{"formula": "gas-phase dissociative ionization e⁻ + ZnEt(iBu) → ZnEt⁺ + iBu + 2 e⁻", "xc": "PBE0-D3(BJ)//ωB97X-D3(BJ)", "remark": "not checked against measurements", "thermochemical threshold at 0 K [eV]": 9.77}
{"formula": "the gas-phase ion-pair formation e⁻ + TeH(NMe2) → Te(NMe2)⁺ + H⁻ + e⁻", "xc": "ωB97M-V//ωB97X-D3(BJ)", "remark": "not checked against measurements; spin-contaminated", "thermochemical threshold at 0 K [eV]": 9.27}
{"formula": "gas-phase ion-pair formation e⁻ + Co(allyl)(CO)3 → Co(CO)3⁺ + allyl⁻ + e⁻", "xc": "PBE0-D3(BJ)//ωB97X-D3(BJ)", "remark": "not checked against measurements; the double hybrid and the other functionals disagree", "thermochemical threshold at 0 K [eV]": 8.87}
{"formula": "gas-phase DI channel e⁻ + MgH2 → 2e⁻ + MgH⁺ + H", "xc": "B2GP-PLYP-D3(BJ)//ωB97X-D3(BJ)", "remark": "not checked against measurements", "thermochemical threshold at 0 K [eV]": 9.84}
{"formula": "gas-phase DI channel e⁻ + MoI2 → 2e⁻ + MoI⁺ + I", "xc": "PBE0-D3(BJ)//ωB97X-D3(BJ)", "remark": "not checked against measurements; includes a large, rough spin-orbit shift", "thermochemical threshold at 0 K [eV]": 10.41}
{"formula": "gas-phase dissociative ionization e⁻ + Hf(NH2)2(NMe2)2 → Hf(NH2)(NMe2)2⁺ + NH2 + 2 e⁻", "xc": "ωB97M-V//ωB97X-D3(BJ)", "remark": "not checked against measurements", "thermochemical threshold at 0 K [eV]": 10.06}
{"formula": "gas-phase dissociative ionization e⁻ + Se(OMe)2 → Se(OMe) + OCH3⁺ (rearranged) + 2 e⁻", "xc": "ωB97M-V//ωB97X-D3(BJ)", "remark": "not checked against measurements", "thermochemical threshold at 0 K [eV]": 9.53}
{"formula": "gas-phase dissociative electron attachment e⁻ + SiPhCl3 → SiPhCl2⁻ + Cl", "xc": "PBE0-D3(BJ)//ωB97X-D3(BJ)", "remark": "not checked against measurements", "thermochemical threshold at 0 K [eV]": 2.41}
{"formula": "the gas-phase dissociative ionization e⁻ + NiHCl → NiCl⁺ + H + 2 e⁻", "xc": "ωB97M-V//ωB97X-D3(BJ)", "remark": "not checked against measurements", "thermochemical threshold at 0 K [eV]": 11.56}
{"formula": "gas-phase dissociative electron attachment e⁻ + Si(tBu)Cl2 → SiCl2 + tBu⁻", "xc": "CCSD(T)//ωB97X-D3(BJ)", "remark": "not checked against measurements", "thermochemical threshold at 0 K [eV]": 1.74}
{"formula": "the gas-phase ion-pair formation e⁻ + Mg(NH2)(NEt2) → Mg(NH2)⁻ + NEt2⁺ (rearranged) + e⁻", "xc": "r2SCAN-D4//ωB97X-D3(BJ)", "remark": "not checked against measurements", "thermochemical threshold at 0 K [eV]": 7.11}
{"formula": "the gas-phase dissociative ionization e⁻ + SnH2(NCMe) → SnH(NCMe) + H⁺ + 2 e⁻", "case": "NCMe: acetonitrile", "xc": "CCSD(T)//ωB97X-D3(BJ)", "remark": "not checked against measurements", "thermochemical threshold at 0 K [eV]": 16.31}
{"formula": "gas-phase ion-pair process e⁻ + SiCl(SH) → SiCl⁺ + SH⁻ + e⁻", "xc": "r2SCAN-D4//ωB97X-D3(BJ)", "remark": "not checked against measurements", "thermochemical threshold at 0 K [eV]": 8.88}
{"formula": "the gas-phase ion-pair formation e⁻ + SiHFClI → SiHFI⁺ + Cl⁻ + e⁻", "xc": "B2GP-PLYP-D3(BJ)//ωB97X-D3(BJ)", "remark": "not checked against measurements", "thermochemical threshold at 0 K [eV]": 8.84}
{"formula": "gas-phase dissociative electron attachment e⁻ + SnMe2(OH)2 → SnMe2(OH)⁻ + OH", "xc": "PBE0-D3(BJ)//ωB97X-D3(BJ)", "remark": "not checked against measurements", "thermochemical threshold at 0 K [eV]": 2.14}
{"formula": "gas-phase dissociative ionization e⁻ + GeH2Et → GeHEt + H⁺ + 2 e⁻", "xc": "PBE0-D3(BJ)//ωB97X-D3(BJ)", "remark": "not checked against measurements", "thermochemical threshold at 0 K [eV]": 16.03}